{"formula": "a-InGaZnO4 (low density, 4.75 g/cc)", "case": "O atom (bonded to 1 In, 1 Ga and 2 Zn at 1.86 to 2.19 Å), pristine, quenched model 3", "xc": "r2SCAN meta-GGA", "remark": "such values missed their lab check; a learned potential made the glass; the sign means little, as η is near 1", "quadrupole coupling C_Q of ¹⁷O [MHz]": 1.71, "field-gradient asymmetry η": 0.99}